Calculated properties

A sheet of AgGaSeTe was studied in DFT-PBEsol, where its mean distance to the nearest neighbour equals 2.543 Å, its height between the outermost atoms equals 5.516 Å, its lattice constant a equals 3.668 Å and its mean distance from the Ag site to its 4 nearest neighbours equals 2.704 Å.
Within SevenNet-0 (machine-learned potential), VHfN2 (P4/mmm) is found to have a bulk modulus of 287 GPa.
Within MACE-MPA-0 (machine-learned potential), Sn2Ag3Ni3 (Pmm2) (under uniaxial strain of -1.6% in the [001] direction) is found to have a volume of 16.0 Å³ per atom.
In3Sc3YN7 (R3m) was studied in BLYP (remark: doubtful: it includes the strain energy of another functional's geometry), where its energy of formation equals -1.03 eV per atom.
Cu6S4SeTe (P3m1) was studied in DFT-PBEsol, where its density of states within about 0.4 eV of the Fermi level equals 0.725 states/eV per atom.
Ti2YScO6 (R32) (external pressure of 4.5 GPa) was studied in MACE-MPA-0 (machine-learned potential), where its volume equals 11.1 Å³ per atom.
ZrHf3CAs3 (Amm2) was studied in PET-OMAD-S (machine-learned potential) (remark: without LO-TO splitting), where its top optical phonon equals 493 cm⁻¹.
Ti2PtNiSi2 (Pmn21) (-0.75% biaxial strain in the (010) plane) was studied in DFT-PBEsol, where its lattice constant a equals 3.673 Å, its lattice constant b equals 6.236 Å, its lattice constant c equals 7.120 Å, its density equals 8.262 g/cm³, its mean distance to the nearest neighbour equals 2.411 Å and its shortest distance from Ni to its first shell of neighbours equals 2.326 Å.
fluorite-type Al2Cu (Fm-3m) (at 5 GPa) was studied in PBE+D3, where its lowest optical phonon at the zone centre (negative if imaginary) equals 290.1 cm⁻¹.
IrPdSi2 (P21/m) was studied in DFT (LDA), where its volume equals 14.2 Å³ per atom.
Al6Cu2Mo2Ta (Cm) (under biaxial strain of -1.6% in the (001) plane) was studied in PET-OMat-S (machine-learned potential), where its energy relative to the unstrained cell equals 3.821 meV/atom and its mean in-plane stress, positive in tension equals -2.666 GPa.
Y2Se2HI (Pmm2) (+1.5% biaxial strain in the (010) plane) was studied in PET-MAD-S 1.6 (machine-learned potential), where its volume equals 25.6 Å³ per atom.